Calculated properties

r2SCAN predicts that neutral V_Y (next to 2 Al and 5 Ga) in Y₄Ga₃Al (space group Pmm2) (32-atom simulation cell) has a mean outward displacement of first-shell atoms from the defect site of 0.046 Å and a maximum atomic displacement in the host lattice of 0.187 Å. M05 gives Sb_Nb in monoclinic aluminum niobate (space group C2/m) (1 in every 6 substituted) a computed largest energy gap near the Fermi level of 6.037 eV and a computed HOMO-LUMO energy gap ΔEHL of 6.037 eV. PBEsol gives a film with its surfaces parallel to the (001) planes of BaSr (thickness ≈ 10 Å) a work function Φ of 2.45 eV. SevenNet-l3i5 (machine-learned potential) gives SrTe (space group P63/mmc) an isotropic shear modulus μ (Hill approximation) of 14.99 GPa, a Young's modulus (Voigt–Reuss–Hill average) of 38.58 GPa, a single-crystal elastic constant C11 of 45.33 GPa, a single-crystal elastic constant C12 of 21.61 GPa, a single-crystal elastic constant C13 of 19.60 GPa and a single-crystal elastic constant C33 of 60.30 GPa. r2SCAN predicts that the (001) surface of NbCoSi (space group P4/nmm) (6.2 Å thick) has a mean nearest-neighbor separation of 2.477 Å, a slab thickness d between the centres of the outermost atoms of 3.776 Å and a shortest interatomic distance of 2.439 Å. vdW-DF-cx gives a neutral O interstitial in La2AgSi3 (space group P-6m2) (24-atom cell) a D(E) averaged from about 0.4 eV below to about 0.4 eV above EF of 0.506 states/eV per atom. PBEsol predicts that a neutral Cs vacancy in Cs2NaVI6 (space group P-3m1) (30-atom cell) has a D(E) averaged from about 0.4 eV below to about 0.4 eV above EF of 0.458 states/eV per atom, a near-EF spin polarization of 91.31 %, a total spin magnetic moment of the cell of 5 Bohr magnetons and a largest local magnetic moment (spin contribution) of 1.748 Bohr magnetons. PBEsol predicts that the (11-20) surface of PdNi6 (space group R-3m) (5.0 Å film) has a net magnetic moment μ of 0.65 μB/atom. BEEF-vdW predicts that the (001) surface of manganese (space group Cmcm) (13.1 Å thick) (remark: doubtful) has a D(E) averaged from about 0.2 eV below to about 0.2 eV above EF of 1.396 states/eV per atom. WC predicts that Zr3Ir4 (space group R-3) has a D(E) averaged from about 0.4 eV below to about 0.4 eV above EF of 0.602 states/eV per atom. PBEsol predicts that the (001) surface of AmP (space group Fm-3m) (14.0 Å film) has a work function Φ of 3.72 eV. rVV10 predicts that Bi_Hf in HfCl₂Br₂ (space group P2/c) (1 in every 6 substituted) (remark: doubtful) has a total spin magnetic moment of the cell of 0.080 Bohr magnetons and a largest local magnetic moment (spin contribution) of 0.015 Bohr magnetons. PET-OMAD-S (machine-learned potential) predicts that the (0001) surface of Ag₃ZnIn₃ (space group P6₃/mmc) (8.9 Å thick) has a surface energy σ of 0.80 J m⁻². r2SCAN gives TiZn₆ (space group R3̄m) a D(E) averaged from about 0.4 eV below to about 0.4 eV above EF of 0.416 states/eV per atom. r2SCAN gives In₂Ga₃Sb₅ (space group I4̄m2) a volume per atom of 31.3 A^3/atom. LDA gives neutral V_O (site 1 of 3) in a sheet of PdN₂O₆ (36-atom simulation cell) (remark: doubtful) a CBM depth below vacuum of 5.71 eV. r2SCAN predicts that a neutral La-on-Lu antisite in LaLuO3 (space group R-3) (30-atom cell) has a mean outward displacement of first-shell atoms from the defect site of 0.129 Å and a maximum atomic displacement in the host lattice of 0.214 Å. r2SCAN gives the (112̄0) surface of ZnAlPS (space group R3m) (5.7 Å thick) an ionisation energy of 5.85 eV. HSE06 predicts that CuPSe (space group Pnma) has a computed band-gap energy of 0.00 eV. PBEsol predicts that Fe₇Co (space group I4/mmm) has a D(E) averaged from about 0.4 eV below to about 0.4 eV above EF of 0.872 states/eV per atom, a near-EF spin polarization of 22.36 % and a largest local magnetic moment (spin contribution) of 2.395 Bohr magnetons. optB88-vdW predicts that neutral Cu_Pt (site 1 of 4) in Pt₉CuZn₂ (space group P4/mmm) (48-atom simulation cell) has a D(E) averaged from about 0.4 eV below to about 0.4 eV above EF of 0.784 states/eV per atom. r2SCAN predicts that Ba₂CN₂BrI (space group P1) (remark: doubtful) has a CBM effective mass of 0.46 m_0. OFR2 gives neutral V_As in HfNi₂As₂ (space group P3̄m1) (30-atom simulation cell) a D(E) averaged from about 0.4 eV below to about 0.4 eV above EF of 0.647 states/eV per atom. optPBE-vdW gives LaCo₃Rh₂ (space group Cmmm) a net magnetic moment μ of 0.85 μB/atom.